First-principles data

r2SCAN predicts that trigonal V6C5 has a formation energy of -0.66 eV per atom.